Tc₂SnO₆ [P4₂/mnm, #136] by HSE06 → mean atomic volume 11.3 A^3/atom
niobium monosulfide [P6̄m2, #187] by r2SCAN → net magnetic moment μ 0.00 μB/atom
Sr3MoTe5 [P-1] by r2SCAN+rVV10 → ρ 5.51 g/cc, energy above the convex hull of competing phases 56 meV atom⁻¹, cohesive energy 4.11 eV per atom, DOS at EF 0.09 per eV per atom
YSi₂N₃ [Cmcm, #63] by r2SCAN → ρ 4.16 g/cc, energy above the convex hull of competing phases 228 meV atom⁻¹, cohesive energy 5.86 eV per atom
Cs3Ag2AuBi2 [C2/m] by HSE06 → theoretical bandgap 1.61 eV
SnLaSbO₆ [Pna2₁, #33] by r2SCAN+rVV10 → mean atomic volume 13.1 A^3/atom
PtLa₂As₂ [P6₃/mmc, #194] by r2SCAN → enthalpy of formation -1.61 eV per atom
Ge₅C₂F₂ [Cmcm, #63] by r2SCAN+rVV10 → ρ 4.94 g/cc, energy above the convex hull of competing phases 300 meV atom⁻¹, cohesive energy 4.61 eV per atom, DOS at EF 0.15 per eV per atom
Ba4Be4Si19 [I-43m], (111) surface by r2SCAN (remark: may be polar) → surface formation energy 1.22 J/m2
SnMgSm₂O₆ [P2₁/c, #14] by an optimally tuned hybrid (remark: 4f levels left out) → theoretical bandgap 6.74 eV
LiAl₂Cr₃O₁₂C₂ [R3̄, #148] by r2SCAN (remark: the magnetic order is undecided) → maximum atomic magnetic moment μ_max 2.28 Bohr magnetons, μ0M 0.19 T, energy of the lowest non-ferromagnetic order relative to the ferromagnetic state -176.3 meV per magnetic atom
GaMn₂Ge [I4/mmm, #139] by r2SCAN → bulk modulus K 79 GPa
Pd₅Ni₂Te [C2/m, #12], double counting: following, bands: pbesol, kelvin: 600 by PBEsol+DMFT at 600 K → smaller of the magnetic-ion shares of the valence and conduction band edge states in DMFT, taken as 0 when no gap exists or a wide band sets it 0.00 %
ZnCo₄Nb₂Ti [P4/mmm, #123] by PBEsol → net magnetic moment μ 0.46 μB/atom
Rb₃SeS₂ [P321, #150] by HSE06 → theoretical minimum direct band gap 2.50 eV, theoretical electronic band gap Eg with SOC included 2.21 eV
CrMoB₄ [R3̄m, #166] by r2SCAN → enthalpy of formation -0.40 eV per atom